ZnSe2 (P6_3/mmc, hexagonal) / LDA / energy relative to the pyrite phase: 263.6 meV per atom
RuS2 (P-3m1, trigonal) / MACE-MPA-0 (machine-learned potential) (remark: doubtful: it includes the strain energy of another functional's geometry) / energy relative to the pyrite phase: 340.7 meV per atom
PtAs2 (P-3m1, trigonal), input structure in space group C2/m / MACE-MPA-0 (machine-learned potential) (remark: doubtful: it includes the strain energy of another functional's geometry) / energy relative to the pyrite phase: 361.7 meV per atom
PdSe2 (P6_3/mmc, hexagonal) / TPSS (remark: doubtful: it includes the strain energy of another functional's geometry) / energy relative to the pyrite phase: 203.4 meV per atom